Calculated properties

HSE12 run on C15 ZrCo₂ (Fd3̄m, #227), +1% (001) biaxial strain finished: computed band gap Eg = 0.00 eV
LDA run on rorisite (CaFCl) (P4/nmm), +2.4% biaxial strain in the (001) plane finished: computed band gap Eg = 5.43 eV
DD-RSH-CAM run on 2H-YCuO₂ (P6₃/mmc, #194), -2.4% (101̄0) biaxial strain finished: computed band gap Eg = 4.63 eV [expt.: unstrained YCuO2 (phase not stated): optical gap 3.5 eV]
vdW-DF-C09 run on Ta₇Mo (C2/m, #12) finished: computed band gap Eg = 0.00 eV